Calculated properties

When a molybdenum atom occupying an aluminum lattice site in aluminum nitride (charge +1, spin 1, about C3v symmetry, nucleus: Al with 4 N at 1.87 to 1.91 Å, 3.18 Å from the atom with the most spin, mean of 6 alike) is calculated with HSE, the quadrupole coupling eQVzz/h of ²⁷Al is 3.65 MHz, the field-gradient asymmetry η is 0.87, the net spin on the atom (in its Voronoi cell) is 0.009 electrons, the net s spin on the atom (in its PAW sphere) is 0.002 electrons, the net p spin on the atom (in its PAW sphere) is 0.004 electrons and the net d spin on the atom (in its PAW sphere) is 0.001 electrons.